According to DFT (r2SCAN), triclinic IrSi₅P₃ (space group P1, #1) has a formation energy of -0.38 eV/atom. According to a search for hops corrected in HSE06 (with a learned potential, which alone relaxed some or all structures), LaBO3 (space group Pnma) (ion: Cu, by: interstitial, directions: 1) has a migration barrier for interstitial Cu along the easiest path, by HSE06 of 1.35 eV. According to DFT (r2SCAN), FeCo8 (space group P-31m) has a net magnetic moment of 1.93 μB/atom. At the r²SCANh level, orthorhombic KNaLa₂Ag(BO₃)₃ (space group Ima2, #46) shows a net magnetic moment of 0.00 μB/atom.